formula	space group	system	method	remark	result
a-In–Ga–Zn–O with cation ratio In:Ga:Zn = 5:1:3	-	O atom (bonded to 2 In and 1 Ga; 3.08 Å from the defect) at an O vacancy holding one H (charge +1; as H on metal; the missing O was bonded to 2 In and 2 Zn; nearest metals Zn at 1.9 Å, Zn at 2.0 Å, In at 2.2 Å, In at 2.4 Å and Ga at 3.3 Å)	r2SCAN	such values missed their lab check; a learned potential made the glass	¹⁷O quadrupole coupling C_Q (eQV_zz/h) 3.13 MHz; asymmetry ηQ of the quadrupole coupling tensor 0.08
GaN (000-1) surface, 2×2, Ga adatoms, otherwise adsorbate-free	-	reaction NH2N(CH3)2(g) → NH2* + N(CH3)2* (dissociative adsorption; NH2 goes to the N rest atom and N(CH3)2 to the Ga adatom) at an adatom and the nearest rest atom (bare Ga and bare N), 1.05 nm² cell	rev-vdW-DF2//r2SCAN+rVV10	r2SCAN+rVV10 missed its lab check on barriers	ΔE‡ (from the adsorbed state) 1.35 eV; TS energy vs. separated reactants -0.45 eV; activation energy of the reverse reaction 1.90 eV
a-Si3N4 whose surface holds 4.3 F and 4.3 NH per nm²	-	N atom (bonded to 2 C and Hf, and to Si of the surface) of intact adsorbed Hf(NMe2)4, coverage 0.86 per nm²	PBEsol ΔSCF on r2SCAN+rVV10 geometries	not checked against measurements; one small patch, and a learned potential made the glass; the surface is metastable, as it has a lower form	N 1s CLS vs. the N site with one Hf and 2 C as bonded neighbours in gas-phase TDMAHf 0.80 eV
stepped (0001) surface of 4H-SiC (bilayer step height), all other surface sites capped by H	-	reaction H(g) + CH3* → CH4(g) (abstraction by a radical) at a surface C atom at a step's edge, a neighbouring C bears H, 2.62 nm² cell	ωB97M-V//r2SCAN+rVV10	r2SCAN+rVV10 missed its lab check on barriers	ΔE‡ (from the adsorbed state) 1.09 eV; TS energy vs. separated reactants 1.19 eV; ΔE‡_rev (adsorbed products) 2.59 eV; overall activation energy, largest rise from any state to a later one, with desorption included 1.19 eV
monoclinic HfO2	P21/c	Mg on Hf's site next to W on Hf's site, charge -1, spin 1/2, about C1 symmetry, nucleus: O with 1 W at 1.86 Å, 1 Hf at 2.09 Å and 1 Mg at 2.30 Å, 1.86 Å from the atom with the most spin	PBEsol on HSE06 geometries	-	¹⁷O Fermi contact term 2.10 MHz; ¹⁷O anisotropic HFCC A_aniso (A∥ = A_iso + 2A_aniso) -5.75 MHz; ¹⁷O NQCC -2.24 MHz; net spin within the atom's Voronoi cell 0.036 electrons
hexagonal TaSi2	P6222	freestanding [2-1-10]-oriented nanowire, 0.83 nm in diameter,, 18 atoms per repeat, as Ta6Si12	PBEsol on rescaled r2SCAN geometries	not checked against measurements; partly reconstructed from the ideal cut	excess energy with respect to bulk at 0 K 0.991 eV per atom; effective surface energy γ_eff at 0 K (excess energy per nominal area) 2.30 J m-2
oxidation of the Si–H bond of SiF3-H in aqueous H2O2/HF solution	-	3 further explicit waters, etchant at 1 mol/L, its parts already together, multistep oxidation	ωB97M-V/SMD//B3LYP-D4	this method missed its lab check	electronic part (gas phase) of the Gibbs activation barrier at 25 °C 49.5 kJ/mol; implicit solvation contribution to the free energy barrier at 25 °C -14.0 kJ/mol; zero-point vibrational energy (ZPVE) contribution to the Gibbs energy of activation at 25 °C -2.3 kJ/mol; thermal enthalpy term in the activation free energy at 25 °C 1.2 kJ/mol; -TΔS term in the Gibbs free energy barrier at 25 °C 45.9 kJ/mol
gas-phase dissociation Mo(NCMe)2⁻ → Mo(NCMe)⁻ + MeCN	-	NCMe: acetonitrile	ωB97M-V//ωB97X-D3(BJ)	not checked against measurements; the ion may have a lower form; a ground state's spin is unsure	0 K dissociation energy 2.31 eV
gaseous MgF(NH2)	-	name: amidofluoromagnesium	G0W0@ωB97X-D3(BJ)//ωB97X-D3(BJ)	not checked against measurements	binding energy of the occupied level numbered 2 from the HOMO, degenerate sets counted once 12.9 eV; binding energy of the occupied level numbered 3 from the HOMO, degenerate sets counted once 13.4 eV; binding energy of the occupied level numbered 4 from the HOMO, degenerate sets counted once 14.2 eV; binding energy of the occupied level numbered 5 from the HOMO, degenerate sets counted once 15.7 eV; binding energy of the occupied level numbered 6 from the HOMO, degenerate sets counted once 25.4 eV; binding energy of the occupied level numbered 7 from the HOMO, degenerate sets counted once 34.3 eV
hydroxylated β-Ga2O3(010), with 5.8 terminal OH and 5.8 bridging OH per nm²	-	Hf atom (in C8H26HfN4; bonded to 4 N, and to 2 O of the surface) of reacted Hf(NMe2)4 (turned into C8H26HfN4 (with H2 from the slab, on O)), coverage 0.73 per nm²	HSE06 ΔSCF on r2SCAN+rVV10 geometries	its lab check passed, but had no case like this; its calibration, in a metal, may not carry over; other products may be lower; less sure for a transition metal in a compound	EB(Hf 4f7/2) (adsorbate-free surface E_vac = 0, calibrated to one experimental line) 21.52 eV
gas-phase ligand exchange Mo((CH3)3CN)2Cl2 + AlH3 → MoH((CH3)3CN)2Cl + AlH2Cl	-	-	PBE0-D3(BJ)//ωB97X-D3(BJ)	not checked against measurements	enthalpy of reaction at 298 K -35.0 kJ/mol
low-density SiO2 glass	-	reaction Si-O + HCl → Si-Cl + H-O of one molecule with one Si-O bond, at one 1.63 Å bond picked as typical, with the attacked Si bonded to 4 O, and the leaving O to 2 Si at an angle of 127° to the bond	transition-state theory on r2SCAN+rVV10	not checked against measurements; the glass is a bond-switching model; rough, as the saddle's unstable mode wasn't resolved; no tunnelling or back reaction	log10 of the pre-exponential factor in s⁻¹ at 900 °C, including the zero-point contribution 11.2
bare tetragonal SrTiO3(001), SrO-ended	-	ordered monolayer of the sulfonic acid C8H18O3S (R-SO3H → RSO3* + H*, R = octyl, H* on a surface anion), 4.95 molecules per nm², 3 per cell	rev-vdW-DF2	this kind of calculation missed its lab check	monolayer height, measured from the uncoated surface's highest atom to the molecules' highest atom with H omitted 12.0 Å
one Zr atom on free-standing graphene with a divacancy rebuilt as three pentagons and three heptagons	-	-	rev-vdW-DF2 on r2SCAN+rVV10 geometries	the same calculation in r2SCAN+rVV10 missed its lab check; a lower state that displaces an atom of the sheet isn't counted	E_ads at the most favorable site, referenced to the isolated atom, positive for binding 4.31 eV; ΔE at the most stable site, relative to an adatom on the defect-free sheet -2.15 eV
In-Zn-O in the amorphous phase (In:Zn at. ratio 1:2)	-	H atom (neighbours In at 1.87 Å (which has 4 O), Zn at 1.91 Å (4 O); nearest O at 2.62 and 2.74 Å) at an O vacancy holding two H (charge +2; as one H on metal and a hydroxyl; the missing O was bonded to 2 In and 2 Zn; nearest metals In at 2.1 Å, Zn at 2.1 Å, Zn at 2.4 Å, In at 2.8 Å and Zn at 3.0 Å)	HSE06 on r2SCAN geometries	such values missed their lab check, which had only other elements; a learned potential made the glass	²H C_Q 0.049 MHz; asymmetry ηQ of the quadrupole coupling tensor 0.13
first intermediate in the aqueous cleavage of the B-O bond of BF2-OSi(OH)3 (a cluster model of borosilicate glass) by OH⁻ with N(CH3)4⁺	-	3 further explicit waters, etchant at 1 mol/L, its parts already together, associative path; at this point: adduct	B3LYP-D4/C-PCM	-	r(B–O_leaving) 1.435 Å